Computed values

Within r2SCAN+rVV10, a gain peak (mostly the antisymmetric C-H stretch of CH3 bonded to C) in the infrared difference spectrum (after less before, reacting groups only, field normal to the surface, 20 cm-1 line width) of the step O-SiMe3* + ZnEt2 → O-ZnEt* + SiMe3Et (earlier: SiMe3(NMe2) binds at O-H and loses NMe2 as HNMe2) on α-cristobalite SiO2(101) with a single-silanol density of 4.9 nm⁻² (1.6 nm² cell) (remark: not checked against measurements; the product may have lower forms) is found to have a height-matched single-line IR intensity gained per simulation cell of 19 km/mol.